First-principles data

- CoSi2, A step (close-packed, with a square microfacet) on the (111) surface, fluorite structure, unreconstructed, terrace ending in a whole Si-Co-Si layer, one layer high, from the vicinal (113) surface with terraces 5.4 Å wide, third lowest-energy edge termination in PBEsol at midway chemical potentials, whose least coordinated atom is Co with 4 neighbours, with 1 fewer Si atom per period than the crystal and its terraces would have: r2SCAN+rVV10 on rescaled PBEsol geometries (remark: this method missed its lab check) formation energy per step period at the center of the chemical potential range bounded by the pure elements 1602 meV, E_step per unit length (μ midway between the pure-element limits) 426.9 meV/Å, step formation energy per period in the Co-rich limit (μ_Co of pure Co) 1278 meV, step formation energy per period in the Si-rich limit (μ_Si of pure Si) 1926 meV
- gas-phase dissociative ionization e⁻ + Et2O → CH3CH2OCH2CH2⁺ (rearranged) + H + 2 e⁻, parent molecule: diethyl ether: PBE0-D3(BJ)//ωB97X-D3(BJ) thermodynamic threshold (T = 0 K) 10.01 eV
- clean NiAl(110) slab, Co atom (bonded to 3 C and N, and to Al of the surface) of intact adsorbed Co(CO)3(NO), adsorbed at an areal density of 1.08/nm²: PBEsol ΔSCF on r2SCAN+rVV10 geometries (remark: its lab check passed, but had no case like this; its calibration, in a metal, may not carry over; less sure for a transition metal in a compound) Co 2p3/2 BE (vs. E_F, one-point calibration to experiment) 779.69 eV
- amorphous Ga-Zn oxide (Ga:Zn = 1:5), Ga atom (with a share of the trapped electrons; neighbours O at 1.84, 1.86 and 1.91 Å; nearest metal Ga at 2.59 Å; 1.44 Å from the defect) at an O vacancy (charge 0; the missing O was bonded to 2 Ga and 1 Zn; nearest metals Ga at 1.4 Å, Ga at 1.6 Å, Zn at 1.7 Å, Zn at 3.3 Å and Zn at 3.4 Å): r2SCAN ΔSCF (remark: not checked against measurements; a learned potential made the glass) Ga 2p XPS binding energy shift vs. the mean over Ga atoms in the defect-free film 0.05 eV
- amorphous indium gallium zinc oxide with an atomic ratio of In:Ga:Zn = 3:1:1, O atom (bonded to 1 Ga and 2 Zn; 3.68 Å from the defect) at interstitial H (charge -1; as H on metal; nearest metals Ga at 1.7 Å, In at 1.8 Å, Zn at 2.7 Å, In at 3.2 Å and In at 3.3 Å): HSE06 on r2SCAN geometries (remark: such values missed their lab check; a learned potential made the glass; usually not the lowest form at this charge; the sign means little, as η is near 1) ¹⁷O C_Q 4.97 MHz
- ligand redistribution TaCl5(g) + BH3(g) → TaHCl4(g) + BH2Cl(g): collision-limit rate theory on CCSD(T)//ωB97X-D3(BJ) (remark: not checked against measurements; no saddle was found, and the real rate may be far lower) common logarithm of an upper bound on the second-order rate coefficient in cm³ molecule⁻¹ s⁻¹ at 100 °C in the infinite-pressure limit -11.1, common logarithm of an upper bound on the second-order rate coefficient in cm³ molecule⁻¹ s⁻¹ at 200 °C in the infinite-pressure limit -10.4, common logarithm of an upper bound on the second-order rate coefficient in cm³ molecule⁻¹ s⁻¹ at 300 °C in the infinite-pressure limit -10.0, common logarithm of an upper bound on the second-order rate coefficient in cm³ molecule⁻¹ s⁻¹ at 400 °C in the infinite-pressure limit -9.7
- hydroxylated monoclinic HfO2(001) slab carrying 7.6 bridging OH groups per square nanometer, band of the bend of OH bonded to two Hf (the highest in wavenumber of 3 such; 2 modes per cell) at the reacting site before the step O-H* + SiMe3(NMe2) → O-SiMe3* + HNMe2, in-plane cell area of 1.1 nm²: PBEsol (remark: not checked against measurements) out-of-plane IR intensity per cell 1.0 km/mol
- self-trapped-hole peroxide state (q = +2) in amorphous Ga2O3, Fermi level at the conduction band minimum, against the perfect film: HSE06 (remark: a learned potential made the glass; not checked against measurements, and a related check on crystals missed) standard deviation over sites at the top of the valence band of the formation energy (charge +2) 0.43 eV
- aqueous conversion of [SnCl2(OH)]⁻ (trigonal pyramidal, singlet) to [SnCl2(OH)(H2O)]⁻ (seesaw, singlet), water in the balanced reaction taken as liquid: LC-ωPBE-D3(BJ)/SMD//B3LYP-D4 with no outer waters (remark: not checked against measurements) standard ΔG at 25 °C 38.9 kJ/mol
- amorphous indium zinc oxide with an atomic In:Zn ratio of 5:1, O atom (of a hydroxyl; neighbours In at 2.27 Å (which has 5 O), In at 2.39 Å (6 O), In at 2.43 Å (6 O); H at 0.976 Å; 0.98 Å from the defect) at interstitial H (charge +1; as a hydroxyl; nearest metals In at 2.4 Å, In at 2.5 Å, In at 2.6 Å, In at 2.8 Å and In at 3.3 Å): LAK ΔSCF on r2SCAN geometries (remark: a learned potential made the glass; without the cell's charged background, about 0.2 eV higher per unit of positive charge) O 1s XPS binding energy shift vs. the mean over O atoms in the defect-free film 1.44 eV
- β-Si3N4(0001) terminated with 6.0 NH2 and 6.0 NH groups per nm², reaction N-Hf(NEtMe)3* + N2H4 → N-Hf(NEtMe)2(NHNH2)* + HNEtMe (co-reactant's ligand exchange; following N-H* + Hf(NEtMe)4 → N-Hf(NEtMe)3* + HNEtMe; the grafted Hf is bonded to one NH and one NH2 of the surface), A = 1.50 nm² per surface cell: transition-state theory on rev-vdW-DF2//r2SCAN+rVV10 (remark: r2SCAN+rVV10 missed its lab check on barriers; a higher saddle may lie on the way) log10 of the rate constant in s⁻¹ from the adsorbed state at 100 °C 1.0, log10 of the rate constant in s⁻¹ from the adsorbed state at 200 °C 3.6, log10 of the rate constant in s⁻¹ from the adsorbed state at 300 °C 5.2, log10 of the rate constant in s⁻¹ from the adsorbed state at 400 °C 6.4
- additional aluminum atom in the amorphous La2Si2O7 matrix, charge state +1, averaged over cells: r2SCAN (remark: a learned potential made the glass) Bader charge on the aluminum (Al) atom before migration 1.87 e, net spin moment at the initial site of the migration path 0 μB, shortest interatomic distance to Al in the initial state of migration 1.81 Å, strain energy of the amorphous host at the initial state of the hop 5.00 eV
- Eu-doped monoclinic Hf0.5Zr0.5O2 (P21/c) with Eu on 6.25% of cation sites and charge-compensating vacancies on 1.56% of O sites, cell and ions relaxed to zero stress, single Hf15Zr15Eu2O63 SQS cell: HSE06 mean static relative permittivity at constant strain 18.1, lowest eigenvalue of the clamped static dielectric tensor 15.4, intermediate principal low-frequency dielectric constant at constant strain, ionic plus electronic 18.7, largest principal static ε_r at constant strain 20.2
- asymmetric 27.8° grain boundary (2 -8 7)/(-10 4 1) (Σ13) in fcc Al: PBEsol (remark: not checked against measurements; sensitive to the k-points) GBE 0.52 J/m²
- H interstitial in amorphous In-Ga-Zn-O (In:Ga:Zn = 1:2:1), S6 (171-atom structural model): DD-PBE0 (remark: a learned potential made the glass; the activation energy is too high, to judge by measurements) long-range E_m from the lowest-energy site in the +1 charge state 1.36 eV
- a free-standing (011) film of 8 cation layers cut from polar orthorhombic (Pca21) ZrO2, polar axis c, with 5 H2O taken up on each face per 38 Å² cell: r2SCAN+rVV10 (remark: not checked against measurements) avg. bond length (cation layer no. 7 from the +P surface) 2.137 Å, avg. bond length (cation layer no. 8 from the +P surface) 2.132 Å
- α-quartz silicon dioxide (No. 154), substitutional vanadium impurity at the silicon site, ground-state structure at each charge state q: HSE06 (remark: not checked against measurements) acceptor ionization energy (1−/0) 4.87 eV, pressure dependence of the (0/-1) level above E_V, d(E_T − E_V)/dP 33 meV/GPa, ∂(E_CBM − ε(0/-1))/∂P 72 meV/GPa
- hexafluoroacetylacetone (enol) adsorbed on bare rutile SnO2(110), coverage 0.78 per nm², intact: r2SCAN+rVV10 (remark: at best metastable, as a reacted form is lower in r2SCAN+rVV10) largest change in C–O bond distance upon adsorption 0.083 Å
- 4H-SiC (P63mc), interstitial Ti: r2SCAN with HSE06 band edges (remark: a lower state may be missing; such peaks were too low in GaN) emission maximum assuming radiative hole capture by a center of charge +1 1.57 eV
- InGaZnO4 (amorphous), O atom (bonded to 1 In, 1 Ga and 1 Zn; 3.35 Å from the defect) at an O vacancy (charge 0; the missing O was bonded to 2 In and 2 Zn; nearest metals In at 1.4 Å, Zn at 1.8 Å, In at 2.4 Å, Zn at 2.8 Å and In at 3.8 Å): LAK on r2SCAN geometries (remark: such values missed their lab check; a learned potential made the glass) ¹⁷O C_Q 4.02 MHz
- LaPdSb (P63/mmc), r2SCAN structure: PBEsol + Boltzmann transport with a constant mean free path (remark: the same calculation in r2SCAN missed its lab check; without dispersion, so weakly bound layers or chains may lie too far apart; so anisotropic that a polycrystal's value can lie far from the mean) ordinary R_H (B ∥ a, B → 0, 295 K) -8.14 ×10⁻¹⁰ m³/C, 295 K low-field ordinary Hall coefficient (B along c, electrons negative, holes positive) 7.35 ×10⁻¹⁰ m³/C, 295 K ordinary Hall coeff. (low field, avg. over directions, − for electrons, + for holes) -2.98 ×10⁻¹⁰ m³/C
- reaction Ir(C2H4)2Cp(g) + 25/4 O2(g) → Ir(s) + 2 C2H4(g) + 5 CO2(g) + 5/2 H2O(g): ωB97M-V with measured sublimation enthalpies (remark: this method missed its lab check) ΔH_r at 298 K -27.34 eV
- first intermediate in the aqueous cleavage of the Sn-O bond of Sn(CH3)(OH)2-OSn(OH)2CH3 (a cluster model of a tin-oxo resist) by two HF, 3 further explicit waters, etchant at 1 mol/L, its parts already together, a path on which the metal first binds the new group; at this point: with the bond whole and a new group other than water on the metal: B3LYP-D4/C-PCM Sn-O bond distance (bond to the leaving group) 2.079 Å, new Sn–F bond length 2.083 Å, bond angle between the newly attached and departing groups 86 deg
- 1L CuInP2S6 (CuInP2S6 structure type), in a form with the mobile ion in the middle plane, moved towards the other metal, on the polar form's lattice: LDA (remark: not checked against measurements) energy difference ΔE vs. the polar structure 204.14 meV per 10-atom cell